[r²SCAN] Li2TiH6 (space group P-62m): net spin moment = 0.00 Bohr magnetons per atom
[r²SCAN] As3SiZr2 (space group P-4m2, tetragonal): net spin moment = 0.00 Bohr magnetons per atom
[r2SCAN+rVV10] NPS2 (space group P1, triclinic): net spin moment = 0.00 Bohr magnetons per atom
[r2SCAN+rVV10] RbTaS3 (space group P63mc): net spin moment = 0.00 Bohr magnetons per atom